Calculated properties

Within r²SCAN on HSE06 geometries, substitutional titanium on the silicon site adjacent to substitutional chlorine on the carbon site (Ti_Si–Cl_C) in 4H-carborundum (4H polytype, charge 0, spin 1/2, on the quasi-cubic site of C and the quasi-cubic site of Si, about Cs symmetry, nucleus: C with 3 Si at 1.83 to 1.84 Å and 1 Ti at 2.03 Å, 2.03 Å from the atom with the most spin, mean of 2 alike) (remark: the ground state is unsure) is found to have a net spin within the atom's Voronoi cell of 0.027 electrons.